compound	space group	functional	result
Sc4AuPSe2	P2/m	r2SCAN	Vzz at the P nucleus 0.36 ×10²¹ V/m²; (Vxx − Vyy)/Vzz at the P site 0.24
Sc3Pd2Si4	C2/m	r2SCAN	Vzz at the Pd nucleus -4.30 ×10²¹ V/m²; (Vxx − Vyy)/Vzz at the Pd site 0.65; absolute value of eQV_zz/h at the palladium nucleus 68.7 MHz; highest-frequency Pd NQR line 19.2 MHz